Calculated properties

tetragonal stannous fluoride
functional: HSE06
calculated min. direct gap: 4.90 eV

PbSnS2 (space group R-3m, No. 166)
functional: r2SCAN
V/N: 25.6 Å³ per atom